Computed values

When Cd substituting for Cu in CuCrO2 (Cmcm) (1 in 8) is calculated with DD-PBE0 (remark: doubtful), the net spin moment of the cell is 0.500 μB and the largest spin moment on one atom is 2.761 μB. We ran r²SCAN+rVV10 on platinum incorporated on the tin sublattice (Pt_Sn) in α-tin(II) oxide (P4/nmm, No. 129) (1 in 16) and found that its lattice constant a is 3.807 Å, its lattice constant c is 4.783 Å, its mean distance from the doped site to its 4 nearest neighbours is 2.010 Å and its change in volume per atom is 1.192 %. When the strontium zincate(100) surface (Pna2_1, No. 33) (9.4 Å film) is calculated with HISS, the ionization energy is 4.96 eV. When InAl2P2Sb (I-4m2) is calculated with HSE, the calculated band gap is 1.63 eV. When tungsten incorporated on the iron sublattice (W_Fe) in diiron trioxide (R-3c, No. 167) (1 in 16) is calculated with GGA-PBEsol, the density of states within about 0.4 eV of the Fermi level is 0.760 states/eV per atom, the spin polarisation near the Fermi level is -36.08 %, the net spin moment of the cell is 32.51 μB and the largest spin moment on one atom is 3.201 μB. We ran rVV10 on Nb2Sn2Te5SSe2 (Cm) and found that its volume is 29.5 Å³/atom. We ran HSE03 on the Cs2I4Mg(100) surface (I4/mmm, No. 139) (11.6 Å film) and found that its calculated band gap is 3.22 eV. When Ge3Mg4SnSr2 (C222, No. 21) is calculated with v2-sregTM (remark: doubtful), the density of states within about 0.4 eV of the Fermi level is 0.191 states/eV per atom. When the GaPtTi(11-20) surface (P6_3/mmc, No. 194) (6.5 Å film) is calculated with GGA-PBEsol, the surface energy is 2.02 J/m2. When Ag substituting for Ca in CaZnO2 (Pnma) (1 in 8) is calculated with SevenNet-0 (machine-learned potential), the substitution energy is 6.13 eV. When the N2YZr(110) surface (P4/mmm, No. 123) (9.4 Å film) is calculated with TM (remark: doubtful), the work function is 1.90 eV. We ran r²SCAN on the Ga2Ni5Sb(100) surface (I4/mmm, No. 139) (5.6 Å film) and found that its density of states within about 0.2 eV of the Fermi level is 0.694 states/eV per atom. When AuBaMg (P-62m, No. 189) is calculated with GGA-PBEsol, the formation energy is -0.53 eV/atom. When Al2FeIr2NiZr2 (P-4m2, No. 115) is calculated with GGA-PBEsol, the net magnetic moment is 0.03 μB/atom. We ran GGA-PBEsol on zinc incorporated on the indium sublattice (Zn_In) in In2MgRh3 (P-3m1, No. 164) (1 in 12) and found that its density of states within about 0.4 eV of the Fermi level is 0.311 states/eV per atom. We ran r²SCAN on Al substituting for Zn (site 4 of 4) in MgZn2O3 (Pm) (1 in 16) and found that its lattice constant a is 5.557 Å, its lattice constant b is 3.231 Å, its lattice constant c is 7.886 Å, its mean distance from the doped site to its 4 nearest neighbours is 1.792 Å and its change in volume per atom is 0.002 %.